DFT results

MACE-MPA-0 (machine-learned potential) predicts that Ba2Mg [No. 140] has an elastic constant C44 of 4.90 GPa. PET-OMat-S (machine-learned potential) predicts that In7As6Sb [No. 160] has an elastic constant C44 of 21.38 GPa. MEAM (force field) predicts that CrNi3 [P-6m2] has an elastic constant C44 of 53.81 GPa, a Poisson's ratio (Hill average) of 0.322, a longitudinal speed of sound in a polycrystal of 5.748 km/s, a transverse speed of sound in a polycrystal of 2.943 km/s and an elastic Debye temperature of 438.6 K. EAM (force field) gives Fe3PtPd2 [No. 123] an elastic constant C44 of 87.16 GPa, a Poisson's ratio (Hill average) of 0.361, a longitudinal speed of sound in a polycrystal of 4.634 km/s, a transverse speed of sound in a polycrystal of 2.161 km/s and an elastic Debye temperature of 306.8 K. CHGNet 0.3.0 (machine-learned potential) predicts that PtCoOSe [No. 160] has an elastic constant C44 of 7.41 GPa, a Poisson's ratio (Hill average) of 0.432, a longitudinal speed of sound in a polycrystal of 3.480 km/s, a transverse speed of sound in a polycrystal of 1.204 km/s and an elastic Debye temperature of 166.1 K. PET-MAD-S 1.6 (machine-learned potential) gives NaLiTaVO6 [No. 146] an elastic constant C44 of 36.54 GPa, a highest zone-centre vibration of the computed cell of 915.1 cm⁻¹ and an energy of mixing from Li2TaVO6 and Na2TaVO6 in the R3 structure of 16.40 meV/atom. EAM (force field) gives PtNi2Cu2Al5 [P3m1] an elastic constant C44 of 24.05 GPa, a Poisson's ratio (Hill average) of 0.404, a longitudinal speed of sound in a polycrystal of 4.165 km/s, a transverse speed of sound in a polycrystal of 1.669 km/s and an elastic Debye temperature of 226.9 K. MACE-MPA-0 (machine-learned potential) predicts that Cd3In [No. 166] (remark: doubtful: it relaxed to a cell whose proportions differ from the given one's by over 8%) has an elastic constant C44 of 6.40 GPa, a Poisson's ratio (Hill average) of 0.463, a longitudinal speed of sound in a polycrystal of 2.249 km/s, a transverse speed of sound in a polycrystal of 0.590 km/s and an elastic Debye temperature of 69.44 K. PET-OMat-S (machine-learned potential) gives NiCuAl2 [No. 123] an elastic constant C44 of 100.3 GPa and a Poisson's ratio (Hill average) of 0.321. PET-OMat-S (machine-learned potential) predicts that CeNi2SiGe [I4mm] has an elastic constant C44 of 51.38 GPa, a Poisson's ratio (Hill average) of 0.315, a longitudinal speed of sound in a polycrystal of 5.045 km/s, a transverse speed of sound in a polycrystal of 2.620 km/s and an elastic Debye temperature of 345.9 K. rigid-ion Morse (force field) predicts that ordered Mg0.5Zn0.5Si0.5Ge0.5O3 [No. 146] has an elastic constant C44 of 59.37 GPa, a highest zone-centre vibration of the computed cell of 893.8 cm⁻¹, an energy of mixing from MgZnGe2O6 and MgZnSi2O6 in the R3 structure of 6.721 meV/atom, a Poisson's ratio (Hill average) of 0.305, a longitudinal speed of sound in a polycrystal of 7.840 km/s and a transverse speed of sound in a polycrystal of 4.153 km/s. PBEsol predicts that PbCdSe2 [No. 166] has an elastic constant C44 of 30.37 GPa, a Poisson's ratio (Hill average) of 0.326, a longitudinal speed of sound in a polycrystal of 3.491 km/s, a transverse speed of sound in a polycrystal of 1.774 km/s and an elastic Debye temperature of 202.2 K. MEAM (force field) gives MnCoNi6 [P4/mmm] an elastic constant C44 of 109.9 GPa. WC predicts that Si3Ge2Sn [P3m1] (remark: doubtful) has an elastic constant C44 of 42.11 GPa, a Poisson's ratio (Hill average) of 0.252 and a Vickers hardness (empirical estimate) of 6.417 GPa. PET-MAD-S 1.6 (machine-learned potential) predicts that TiMoN2 [P-6m2] has an elastic constant C44 of 168.7 GPa. MACE-MPA-0 (machine-learned potential) predicts that theta-TaN [P-6m2] has an elastic constant C44 of 111.5 GPa. PET-OMAD-S (machine-learned potential) gives PtPdSi [No. 119] (remark: doubtful) an elastic constant C44 of 45.52 GPa, a Poisson's ratio (Hill average) of 0.404, a longitudinal speed of sound in a polycrystal of 4.550 km/s, a transverse speed of sound in a polycrystal of 1.825 km/s and an elastic Debye temperature of 249.1 K. MACE-MPA-0 (machine-learned potential) gives Hf4Nb2CN5 [No. 164] an elastic constant C44 of 142.5 GPa and a Poisson's ratio (Hill average) of 0.260. PET-OMAD-S (machine-learned potential) gives Ta3NbV2N6 [P321] an elastic constant C44 of 189.1 GPa, a highest zone-centre vibration of the computed cell of 770.0 cm⁻¹ and an energy of mixing from TaNbN2 and TaVN2 in the P321 structure of 22.11 meV/atom. PBEsol gives Pb2ZrTiO6 [P4/mmm] an elastic constant C44 of 78.06 GPa, a Poisson's ratio (Hill average) of 0.286, a longitudinal speed of sound in a polycrystal of 6.024 km/s, a transverse speed of sound in a polycrystal of 3.300 km/s and an elastic Debye temperature of 464.4 K. PET-OMat-S+D3(BJ) (machine-learned potential) gives InGaSe3 [No. 160] an elastic constant C44 of 9.78 GPa and a Poisson's ratio (Hill average) of 0.297. MACE-MPA-0 (machine-learned potential) predicts that Mg4CoO5 [No. 166] has an elastic constant C44 of 91.04 GPa and a Poisson's ratio (Hill average) of 0.235. Stillinger-Weber (force field) gives HgZn2Te3 [P3m1] an elastic constant C44 of 15.03 GPa. MACE-MPA-0 (machine-learned potential) gives ordered PbHf0.5Zr0.5O3 [No. 123] an elastic constant C44 of 65.86 GPa and a highest zone-centre vibration of the computed cell of 767.6 cm⁻¹. MACE-MPA-0 (machine-learned potential) predicts that ordered In0.5Ga0.5Bi [No. 156] has an elastic constant C44 of 10.40 GPa. PET-MAD-S 1.6 (machine-learned potential) gives ordered Hf0.2Zr0.4Ti0.4N [No. 166] an elastic constant C44 of 178.7 GPa. MACE-MPA-0 (machine-learned potential) predicts that NiPtSi [No. 189] has an elastic constant C44 of 78.47 GPa, a highest zone-centre vibration of the computed cell of 388.1 cm⁻¹, a Poisson's ratio (Hill average) of 0.403, a longitudinal speed of sound in a polycrystal of 4.650 km/s, a transverse speed of sound in a polycrystal of 1.873 km/s and an elastic Debye temperature of 266.6 K. Stillinger-Weber (force field) predicts that ordered Cd0.25Hg0.25Zn0.5S [No. 156] has an elastic constant C44 of 26.29 GPa, a Poisson's ratio (Hill average) of 0.326, a longitudinal speed of sound in a polycrystal of 4.861 km/s, a transverse speed of sound in a polycrystal of 2.471 km/s and an elastic Debye temperature of 293.2 K. SevenNet-l3i5+D3(BJ) (machine-learned potential) gives InGaS3 [No. 155] an elastic constant C44 of 13.04 GPa, a Poisson's ratio (Hill average) of 0.386, a longitudinal speed of sound in a polycrystal of 4.953 km/s, a transverse speed of sound in a polycrystal of 2.136 km/s and an elastic Debye temperature of 263.5 K. PET-MAD-S 1.6+D3(BJ) (machine-learned potential) gives ordered Zn0.75Cd0.25Cl1.5Br0.5 [No. 156] an elastic constant C44 of 6.61 GPa and a highest zone-centre vibration of the computed cell of 265.1 cm⁻¹. PET-OMat-S (machine-learned potential) gives TiNb2Mo2N5 [P3m1] an elastic constant C44 of 176.4 GPa and a Poisson's ratio (Hill average) of 0.251. PET-MAD-S 1.6 (machine-learned potential) gives AuSbTe2 [R3m] an elastic constant C44 of 22.86 GPa, a Poisson's ratio (Hill average) of 0.314, a longitudinal speed of sound in a polycrystal of 2.893 km/s, a transverse speed of sound in a polycrystal of 1.506 km/s and an elastic Debye temperature of 166.1 K.